DFT results

According to r2SCAN, neutral antisite platinum on the titanium sublattice (6-fold site) in PtTi6Ge2 (P-62m, no. 189) (cell size N_atoms = 27) has a D(E) averaged from about 0.4 eV below to about 0.4 eV above E_F of 0.879 states/eV per atom. According to r2SCAN+SOC, a copper-on-gold substitution in AuPt6W (P4/mmm, no. 123) (1 in every 4 substituted) has a D(E) averaged from about 0.4 eV below to about 0.4 eV above E_F of 0.696 states/eV per atom. At the BEEF-vdW level, WRh3 (P63/mmc) shows a D(E) averaged from about 0.4 eV below to about 0.4 eV above E_F of 0.755 states/eV per atom. At the optB88-vdW level, the neutral antimony vacancy (5-fold site) in Rh4IrSr2Sb3 (P-4m2, no. 115) (cell size N_atoms = 30) shows a D(E) averaged from about 0.4 eV below to about 0.4 eV above E_F of 0.691 states/eV per atom. According to r2SCAN-L, the neutral palladium vacancy (14-fold site) in AlGa2Pd4Ca (R-3m, no. 166) (cell size N_atoms = 32) has a D(E) averaged from about 0.4 eV below to about 0.4 eV above E_F of 0.372 states/eV per atom. According to r2SCAN+SOC, Au5Pt5Ba2 (Pmmm, no. 47) has a D(E) averaged from about 0.4 eV below to about 0.4 eV above E_F of 0.455 states/eV per atom. According to optB88-vdW, AgCu2SbTe4 (I-42m) has a D(E) averaged from about 0.4 eV below to about 0.4 eV above E_F of 0.357 states/eV per atom. According to r2SCAN, a sulfur-on-phosphorus substitution (site 2 of 2) in Ta5As2P3 (P-6m2, no. 187) (1 in every 9 substituted) has a D(E) averaged from about 0.4 eV below to about 0.4 eV above E_F of 0.172 states/eV per atom.